Simulation summary

Task: estimate the DFT (r2SCAN) result for Pb at the Al position in rhombohedral lanthanum aluminate.
Answer: nearest-neighbour Pb–O distance, charge state +1 2.07 Å, off-center displacement of Pb (charge state +1) 0.00 Å, nearest-neighbour Pb–O distance, charge state -1 2.22 Å and off-center displacement of Pb (charge state -1) 0.36 Å

Task: estimate the DD-RSH-CAM result for Pb at the Mg position in MgZnO2 (#26) (an ordered alloy).
Answer: nearest-neighbour Pb–O distance, charge state +2 2.03 Å, off-center displacement of Pb (charge state +2) 0.06 Å, nearest-neighbour Pb–O distance, charge state +1 2.16 Å, off-center displacement of Pb (charge state +1) 0.02 Å, nearest-neighbour Pb–O distance, charge state 0 2.24 Å and off-center displacement of Pb (charge state 0) 0.16 Å